HSE06+SOC gives holes in hafnium pentatelluride (#63) a Seebeck coefficient (1e+19 cm⁻³ doping, 600 K) of 2 μV/K. DFT (r2SCAN) gives Mn2FeSn3 (Cmmm) an E_above_hull of 18 meV per atom, a Fermi-level density of states of 0.38 per eV per atom, a bare electronic specific heat coefficient γ of 5.34 mJ/(mol K²) and an E_form (SOC) of -0.015 eV/atom. r2SCAN with HSE06 band edges gives a Nb substitutional on Zr in Hf3ZrO8 (#2) (in the growth environment that most promotes this defect) an E_form at the VBM (q = +1) of -3.41 eV, an E_form at the VBM (q = 0) of 0.44 eV and an E_form at the VBM (q = -1) of 4.89 eV. DFT (r2SCAN) predicts that Ti8V2Ir (C2/m) has an absolute value of the nuclear quadrupole coupling constant of iridium of 50.5 MHz and a maximum iridium nuclear quadrupole resonance (NQR) frequency of 25.3 MHz. DFT (r2SCAN) gives 193Ir Mössbauer spectroscopy of Zr3IrGa3 (#63) a quadrupolar splitting for Ir of -1.90 mm/s, an electric field gradient Vzz at Ir of -12.0 ×10²¹ V/m² and a ηQ(Ir) of 0.36. r2SCAN+SOC gives ScMn3Si2 (#191) a manganese orbital moment m_orb for S ∥ c of 0.013 μ_B and a Mn orbital magnetic moment (spin quantization axis along [120]) of 0.015 μ_B. r2SCAN with HSE06 band edges predicts that a Nb substitutional on Zr in Ruddlesden–Popper Ba3Zr2O7 (in the growth environment that most promotes this defect) (remark: further charges may be stable) has an E_form at the VBM (q = +1) of -3.82 eV and an E_form at the VBM (q = -1) of 4.80 eV. DFT (r2SCAN) predicts that a defect pair of a substitutional Al atom and a substitutional In atom in germanium has a (0/1−) CTL above the VBM of 0.04 eV and a (1−/2−) CTL above the VBM of 0.28 eV.